## Sr2AgSb [Fm-3m]
DFT-r2SCAN results
density: 5.37 g/cm³
energy above competing phases: 89 meV/atom
cohesive energy: 3.06 eV/atom

## Hf11Ge5O32 [P-4]
DFT-r2SCAN results
density: 9.17 g/cm³
energy above competing phases: 17 meV/atom
cohesive energy: 6.93 eV/atom

## Li2MgSn [Fm-3m]
DFT-r2SCAN results
density: 3.55 g/cm³
energy above competing phases: 45 meV/atom
cohesive energy: 2.39 eV/atom
states at Fermi level: 0.20 per eV per atom

## Ta3TeI4Br3 [P3m1]
r²SCAN+rVV10 results
density: 7.12 g/cm³
energy above competing phases: -8 meV/atom
cohesive energy: 4.17 eV/atom

## Ag2V3SeS6 [P-62m]
DFT-r2SCAN results
density: 5.14 g/cm³
cohesive energy: 4.15 eV/atom
states at Fermi level: 0.42 per eV per atom

## V3GaB4 [P-6m2]
DFT-PBE results
density: 5.70 g/cm³
energy above competing phases: 48 meV/atom
cohesive energy: 6.15 eV/atom
states at Fermi level: 0.54 per eV per atom

## Fe3Si (triiron silicide) [Pm-3m]
DFT-r2SCAN results
density: 6.98 g/cm³
cohesive energy: 4.87 eV/atom
states at Fermi level: 0.482 per eV per atom
experimental value: Fe3Si (cubic, Fm-3m): density 7.23 g/cm³

## ScCo3Si2 [P6/mmm]
DFT-PBE results
density: 5.96 g/cm³
cohesive energy: 5.40 eV/atom
states at Fermi level: 0.45 per eV per atom

## PbZr(BO3)2 [R32]
DFT-r2SCAN results
density: 5.52 g/cm³
cohesive energy: 6.45 eV/atom

## Cu2B3S4 [C2/m]
DFT-r2SCAN results
density: 3.94 g/cm³
cohesive energy: 4.49 eV/atom

## RbRuIO6 [Imma]
DFT-r2SCAN results
density: 5.24 g/cm³
cohesive energy: 3.72 eV/atom

## Ti(PO4)F [C2/c]
r²SCAN+rVV10 results
density: 3.28 g/cm³
energy above competing phases: -19 meV/atom
cohesive energy: 5.95 eV/atom

## NaCo2S2 [I4/mmm]
DFT-r2SCAN results
density: 4.04 g/cm³
energy above competing phases: 60 meV/atom
cohesive energy: 3.93 eV/atom
states at Fermi level: 0.34 per eV per atom

## VW2ReB4 [Pmm2]
DFT-r2SCAN results
density: 13.59 g/cm³
states at Fermi level: 0.49 per eV per atom

## K2PtTe2 [Immm]
DFT-r2SCAN results
density: 5.37 g/cm³
energy above competing phases: -45 meV/atom
cohesive energy: 3.35 eV/atom

## Ta4As3Te2 [R3m]
r²SCAN+rVV10 results
density: 10.94 g/cm³
energy above competing phases: 30 meV/atom
cohesive energy: 5.84 eV/atom
states at Fermi level: 0.34 per eV per atom

## AgNbSe2 [P63mc]
DFT-r2SCAN results
density: 7.18 g/cm³
energy above competing phases: 71 meV/atom
cohesive energy: 4.27 eV/atom
states at Fermi level: 0.05 per eV per atom

## Ce2Co3Ga [R-3m]
DFT-PBE results
density: 9.16 g/cm³
energy above competing phases: 75 meV/atom
cohesive energy: 4.73 eV/atom
states at Fermi level: 1.34 per eV per atom

## Sc5Pt8Al3 [Pm-3m]
DFT-PBE results
density: 11.55 g/cm³
energy above competing phases: 27 meV/atom
cohesive energy: 5.82 eV/atom
states at Fermi level: 0.49 per eV per atom

## Mg2RhB2 [Cmmm]
DFT-r2SCAN results
density: 4.88 g/cm³
energy above competing phases: 112 meV/atom
cohesive energy: 4.49 eV/atom
states at Fermi level: 0.30 per eV per atom

## BaCaP6 [Cm]
r²SCAN+rVV10 results
density: 3.38 g/cm³
energy above competing phases: 56 meV/atom
cohesive energy: 3.97 eV/atom

## Mn2Pt4HgGa [Cmmm]
DFT-PBE results
density: 15.34 g/cm³
energy above competing phases: 104 meV/atom
cohesive energy: 4.44 eV/atom
states at Fermi level: 0.27 per eV per atom

## Th2SiTe2 [P-3m1]
r²SCAN+rVV10 results
density: 7.11 g/cm³
cohesive energy: 5.57 eV/atom

## Li2C3Se [R32]
DFT-r2SCAN results
density: 2.45 g/cm³
cohesive energy: 5.42 eV/atom
states at Fermi level: 0.001 per eV per atom